Simulation summary

With r2SCAN, we obtain for an O vacancy decorated with H and F near the interface of amorphous HfO2 on amorphous InGaZnO4 (5.7 angstroms inside the HfO2 (amorphous) from interface 1) (remark: one site in one model; shallow levels aren't counted) a thermodynamically stable charge state for all Fermi levels in the gap of amorphous InGaZnO4 of 2 e.
Calculations on Zn_i at the a-SiO2/a-InGaZnO4 interface (model no. 2) (distance to interface 1 = 0.7 Å, in a-SiO2, CN(O) = 4 at q = +2, CN(O) = 4 at q = 0) with r2SCAN (remark: one site in one model; shallow levels aren't counted; includes a wider rearrangement of the stack) yield a thermodynamically stable charge state for all Fermi levels in the gap of amorphous InGaZnO4 of 2 e.
Calculations on carbon substituting for oxygen near the interface of amorphous Al2O3 on amorphous InGaZnO4 (0.1 angstroms inside the InGaZnO4 (amorphous) from interface 2) with r2SCAN (remark: one site in one model; shallow levels aren't counted; includes a wider rearrangement of the stack; its depth differs with its charge) yield a thermodynamically stable charge state for all Fermi levels in the gap of amorphous InGaZnO4 of 6 e.